Within DD-PBE0 on HSE06 geometries, a vacancy of Ga next to interstitial H in wurtzite GaN [P63mc] (charge -1, spin 1/2, about C1 symmetry, nucleus: N with 3 Ga at 1.93 to 1.94 Å, with the most spin) is found to have a ¹⁴N isotropic hyperfine coupling constant of 32.5 MHz, a nitrogen-14 anisotropic hyperfine parameter (A∥ − a)/2 of 37.1 MHz, a ¹⁴N nuclear quadrupole coupling constant of 3.97 MHz and an atomic spin population (Voronoi partitioning) of 0.805 electrons.
Within PBEsol on HSE06 geometries, Y on Si's site in β-Si3N4 [P63/m] (charge +1, spin 1, about Cs symmetry, nucleus: N with 3 Si at 1.73 to 1.75 Å, 2.59 Å from the atom with the most spin) is found to have a ¹⁴N isotropic hyperfine coupling constant of 4.77 MHz, a nitrogen-14 anisotropic hyperfine parameter (A∥ − a)/2 of 3.11 MHz, a ¹⁴N nuclear quadrupole coupling constant of -1.59 MHz and an atomic spin population (Voronoi partitioning) of 0.120 electrons.
Within r2SCAN on HSE06 geometries, interstitial N in wurtzite AlN [P63mc] (charge +2, spin 1/2, about C1 symmetry, nucleus: N with 1 N at 1.19 Å and 1 Al at 1.93 Å, part of the defect and with the most spin) (remark: in a test radical the isotropic part was over 25% off the all-electron value) is found to have a ¹⁴N isotropic hyperfine coupling constant of 32.9 MHz and a nitrogen-14 anisotropic hyperfine parameter (A∥ − a)/2 of 32.2 MHz.
A Sn atom occupying a Si lattice site in sinoite (disilicon dinitride oxide) (charge -1, spin 1/2, about C1 symmetry, nucleus: N with 2 Si at 1.68 to 1.69 Å and 1 Sn at 2.11 Å, 2.11 Å from the atom with the most spin) was studied in PBEsol on HSE06 geometries (remark: this charge is never the stable one), where its ¹⁴N isotropic hyperfine coupling constant equals 8.98 MHz, its nitrogen-14 anisotropic hyperfine parameter (A∥ − a)/2 equals 0.78 MHz, its ¹⁴N nuclear quadrupole coupling constant equals -2.07 MHz and its atomic spin population (Voronoi partitioning) equals 0.017 electrons.